| Crystal | Space group | Theory | Remark | Enthalpy of mixing ΔH_mix from the R3m end members InSe and AlSe [meV atom⁻¹] |
|---|---|---|---|---|
| AlInSe2 | Cm | B1WC | doubtful: it includes the strain energy of another functional's geometry | -16.66 |
| In3AlSe4 | #8 | DFT (LDA) | doubtful: it includes the strain energy of another functional's geometry | 1.31 |